crystal	system	functional	remark	energy relative to the wurtzite phase [meV per formula unit]
rs-ZnO with 25 cation% Cd	fully relaxed, single Zn36Cd12O48 SQS	HSE06 on r2SCAN+rVV10 geometries	the same calculation in r2SCAN+rVV10 missed its lab check	234.0